Calculated properties

hydroxylated (-111) surface of monoclinic HfO2 with 2.3 terminal and 2.3 bridging OH groups per nm², O atom (in C2CoNO3; bonded to N) of the adsorbed product of the step Co(CO)3(NO) → Co(CO)2(NO)* + CO, coverage 0.76 per nm²
functional: r2SCAN on r2SCAN+rVV10 geometries
remark: the product may have lower forms
net Bader charge of the oxygen atom in the ground state: -0.45 e

reaction Cu(iPr-amd)* → Cu(CH3CH(CH3)NC(CH2)NCH(CH3)CH3)* + H* on Al/Cu-terminated η2-CuAl(001) (axes b < c < a), iPr-amd: N,N'-diisopropylacetamidinate
functional: rev-vdW-DF2
remark: this method missed its lab check
activation energy from the adsorbed reactant: 1.22 eV
TS energy vs. gas-phase reactant: -3.07 eV

[Sn(NH2OH)(OH)(H2O)2]⁺(aq), distorted seesaw, singlet, ligand bound by 1 O on N, protonated at amine N; ligand, in any protonation state: hydroxylamine
functional: ωB97M-V/SMD//B3LYP-D4 with no outer waters
Wiberg bond order from Sn to the ligand's O on N: 0.47
tin–hydroxo Wiberg bond order (WBO): 0.60
lowest Wiberg index between tin and an aqua ligand: 0.21
WBI_max(Sn–OH₂): 0.22

initially bare Ir(100), after adsorbing 3.4 I per nm², 1.18 nm² cell
functional: r2SCAN+rVV10
remark: from a provisional projection
mean I-Ir ICOHP for added I bonded to 4 Ir: -1.67 eV
average I–Ir ICOBI of added I atoms coordinated to 4 Ir: 0.27

β-Si3N4 (0001) with surface densities of 6.0 nm⁻² for OH and 6.0 nm⁻² for NH, Zr atom (bonded to 4 Cl, and to O of the surface) of intact adsorbed ZrCl4, coverage 0.67 per nm²
functional: HSE06 ΔSCF on r2SCAN+rVV10 geometries
remark: its lab check passed, but had no case like this; the surface is metastable, as it has a lower form; its calibration, in a metal, may not carry over; a bond of the surface opens; less sure for a transition metal in a compound
Zr 3d5/2 core-level binding energy (CLBE, from the surface's pre-adsorption vacuum level, aligned to one measured peak): 188.09 eV

RuCl2(CO)3 adsorbed on Ru/Si-terminated CsCl-type RuSi(110) precovered with 4.1 I per nm², 0.97 nm² cell
functional: RPBE//rev-vdW-DF2
remark: the same calculation in rev-vdW-DF2 missed its lab check on clean surfaces; it binds differently on the clean surface
change in adsorption energy relative to the clean surface (positive = weaker binding): 0.88 eV

surface reaction MoCl4* + Si* → MoCl3* + SiCl* on tetragonal MoSi2(110) with a mixed Mo/Si surface termination
functional: harmonic transition-state theory on RPBE//rev-vdW-DF2
base-10 logarithm of the per-site forward rate constant in s⁻¹ at 200 °C and unit coverages: 1.6
base-10 logarithm of the per-site forward rate constant in s⁻¹ at 300 °C and unit coverages: 3.6
base-10 logarithm of the per-site forward rate constant in s⁻¹ at 400 °C and unit coverages: 5.1
log10 of the backward rate constant in site⁻¹ s⁻¹ at 300 °C and unit coverages: 5.7

one N2 molecule on free-standing graphene with a divacancy, at the transition state for passing through
functional: r2SCAN+rVV10
remark: bonds of the sheet break open; the gas bonds to the opening on its way, and may stay there; the molecule splits and forms again on the way; the molecule can also react with the sheet
distance between the center of mass and the sheet midplane: 1.81 Å
centre-of-mass distance from the centre of the defect measured parallel to the sheet: 0.47 Å
tilt angle of the molecular axis from the sheet normal: 58 degrees
net Bader charge on the molecule: -0.18 e
shortest interatomic distance between the molecule's nitrogen and the sheet's carbon: 1.91 Å
N–N bond length of the molecule: 1.135 Å